With PBE, we obtain for tetragonal Hf$_{2}$ZrSiO$_{8}$ (#119) an electron band mass of 0.59 m_0.

With PBEsol, we obtain for MnTe (Cmc21) (+0.75% uniaxial strain along [010]) (remark: doubtful) an electron band mass of 1.02 m_0.

Calculations on monoclinic ordered CdS$_{0.125}$Se$_{0.875}$ (#6) (+4.5% shear deformation between [100] and [010]) with LDA yield an electron band mass of 0.05 m_0.

Calculations on orthorhombic CaCO$_{3}$ (#62) ((001) in-plane biaxial strain of +1.6%) with r²SCAN yield an electron band mass of 1.37 m_0.

Calculations on cubic ordered LiBr$_{0.75}$Cl$_{0.25}$ (#221) (+3.38% shear deformation between [001] and [110]) with PBE yield an electron band mass of 0.38 m_0.

Calculations on YZrNO2 (Pmma) with PBE yield an electron band mass of 0.43 m_0.

Calculations on monoclinic Y$_{2}$Sc$_{2}$AlN$_{5}$ (#12) with PBE yield an electron band mass of 0.27 m_0.

Calculations on cubic AgI (#225) with revPBE+D3(BJ) yield an electron band mass of 0.26 m_0. Measurements on AgI (phase not stated) find an electron mass of 0.53 m_e (weighted average over directions).